Simulation summary

r²SCAN+U gives MnAlSiO5 (Pnnm) a mean atoms-in-molecules (AIM) basin volume for Mn of 7.9 Å^3, a mean atoms-in-molecules (AIM) basin volume for Al of 3.5 Å^3, a mean atoms-in-molecules (AIM) basin volume for Si of 2.8 Å^3 and a mean atoms-in-molecules (AIM) basin volume for O of 14.9 Å^3.
r²SCAN+U gives Na2BiPuO6 (R3, rhombohedral) a mean atoms-in-molecules (AIM) basin volume for Na of 8.7 Å^3, a mean atoms-in-molecules (AIM) basin volume for Bi of 17.3 Å^3, a mean atoms-in-molecules (AIM) basin volume for Pu of 13.3 Å^3 and a mean atoms-in-molecules (AIM) basin volume for O of 15.8 Å^3.
DFT-r2SCAN gives Mn3Ni12Zn (P4/mmm, tetragonal) a mean atoms-in-molecules (AIM) basin volume for Mn of 10.0 Å^3, a mean atoms-in-molecules (AIM) basin volume for Ni of 11.4 Å^3 and a mean atoms-in-molecules (AIM) basin volume for Zn of 10.4 Å^3.
DFT-r2SCAN gives Y3Rh9Sn3B2 (P-62m, hexagonal) a mean atoms-in-molecules (AIM) basin volume for Y of 13.6 Å^3, a mean atoms-in-molecules (AIM) basin volume for Rh of 18.0 Å^3, a mean atoms-in-molecules (AIM) basin volume for Sn of 16.5 Å^3 and a mean atoms-in-molecules (AIM) basin volume for B of 8.5 Å^3.
DFT-r2SCAN gives Mg6PdCd2 (P-62m, hexagonal) a mean atoms-in-molecules (AIM) basin volume for Mg of 8.1 Å^3, a mean atoms-in-molecules (AIM) basin volume for Pd of 46.5 Å^3 and a mean atoms-in-molecules (AIM) basin volume for Cd of 43.8 Å^3.
DFT-r2SCAN gives CaCu7O12 (Im-3, cubic) a mean atoms-in-molecules (AIM) basin volume for Ca of 10.7 Å^3, a mean atoms-in-molecules (AIM) basin volume for Cu of 7.7 Å^3 and a mean atoms-in-molecules (AIM) basin volume for O of 10.2 Å^3.
DFT-r2SCAN predicts that TiPd6Cu (P4/mmm, tetragonal) has a mean atoms-in-molecules (AIM) basin volume for Ti of 9.4 Å^3, a mean atoms-in-molecules (AIM) basin volume for Pd of 15.8 Å^3 and a mean atoms-in-molecules (AIM) basin volume for Cu of 11.5 Å^3.
r²SCAN+rVV10 gives CaMn2Bi2 (P-3m1) a mean atoms-in-molecules (AIM) basin volume for Ca of 15.4 Å^3, a mean atoms-in-molecules (AIM) basin volume for Mn of 17.9 Å^3 and a mean atoms-in-molecules (AIM) basin volume for Bi of 43.6 Å^3.
DFT-r2SCAN predicts that LiZrPdTl (F-43m, cubic) has a mean atoms-in-molecules (AIM) basin volume for Li of 3.4 Å^3, a mean atoms-in-molecules (AIM) basin volume for Zr of 16.6 Å^3, a mean atoms-in-molecules (AIM) basin volume for Pd of 23.4 Å^3 and a mean atoms-in-molecules (AIM) basin volume for Tl of 26.7 Å^3.
r²SCAN+rVV10 gives Y4ZrSb5 (I4/m) a mean atoms-in-molecules (AIM) basin volume for Y of 16.6 Å^3, a mean atoms-in-molecules (AIM) basin volume for Zr of 17.0 Å^3 and a mean atoms-in-molecules (AIM) basin volume for Sb of 40.0 Å^3.
DFT-r2SCAN predicts that Sc4AsTeSe2 (P2/m, monoclinic) has a mean atoms-in-molecules (AIM) basin volume for Sc of 11.7 Å^3, a mean atoms-in-molecules (AIM) basin volume for As of 30.8 Å^3, a mean atoms-in-molecules (AIM) basin volume for Te of 35.5 Å^3 and a mean atoms-in-molecules (AIM) basin volume for Se of 30.3 Å^3.
DFT-r2SCAN predicts that La5Ge3Se (P63/mcm) has a mean atoms-in-molecules (AIM) basin volume for La of 24.9 Å^3, a mean atoms-in-molecules (AIM) basin volume for Ge of 36.8 Å^3 and a mean atoms-in-molecules (AIM) basin volume for Se of 27.3 Å^3.